Simulation summary

When KLi₂P (R3̄m, rhombohedral) is calculated with DD-r²SCANH, the computed E_g is 1.8 eV. We ran TM on L12 MnNi₃ (ε_biax = +0.8% in the (001) plane) and found that its electronic DOS in a window of about ±0.2 eV centered on the Fermi energy is 0.750 states/eV per atom, its average v_F is 3.271 10⁵ m/s, its DOS spin polarization near E_F is 8.63 %, its largest atomic spin magnetic moment is 3.316 μB, its energy difference ΔE with respect to the unstrained lattice is 1.029 meV atom⁻¹ and its mean biaxial stress (tension positive) is 2.242 GPa. Experiment gives unstrained MnNi3 (Pm-3m) an ordered moment of 3.2 μB (for Mn, ordered alloy). We ran PBEsol+DMFT on YMn₂Ga₂C (P4/mmm, tetragonal) (-1% axial strain in the [100] direction) and found that its largest persistent d-electron local moment in the paramagnet is 1.378 μB, its largest instantaneous d-shell moment m_inst is 2.358 μB and its mass enhancement factor is 2.764. We ran GGA-PBEsol on ZrTaIr2 (Pm) and found that its volume is 17 Å3/atom. We ran r²SCAN on PtRh₂Zn (Cmmm, orthorhombic) and found that its electronic DOS in a window of about ±0.2 eV centered on the Fermi energy is 0.858 states/eV per atom and its average v_F is 4.638 10⁵ m/s. We ran MACE-MPA-0 (machine-learned potential) on MgAs2O6 (C2/m) and found that its Voigt–Reuss–Hill shear modulus is 37.07 GPa, its E_VRH is 89.68 GPa, its Poisson's ratio ν_H in the Hill approximation is 0.210, its v_L (polycrystal) is 5.121 km s⁻¹, its transverse sound velocity v_t of the polycrystalline aggregate is 3.104 km s⁻¹ and its elastic Debye temperature θ_D is 434.8 K. When SrPd3Au2 (P6/mmm) is calculated with MS-B86bl, the formation energy per atom is -0.5 eV atom⁻¹. We ran SevenNet-l3i5 (machine-learned potential) on NaYAs₂O₇ (C2, monoclinic) and found that its lowest optical-branch frequency at the BZ center (negative for an imaginary mode) is -30.72 cm⁻¹.